HfNb2Mo in P4/mmm by DFT-r2SCAN -> average volume per atom 18 Å^3/atom
InB4AsSb4 in R3m by PET-OMat-S (machine-learned potential) -> elastic constant C11 150.8 GPa, elastic constant C12 43.73 GPa, elastic constant C13 17.54 GPa, elastic constant C33 45.36 GPa, elastic constant C44 -10.56 GPa
Ta3Ni2 in I4/mmm by BEEF-vdW -> theoretical E_gap 0.0 eV
TiTaWAl in F-43m by AM05 -> theoretical E_gap 0.0 eV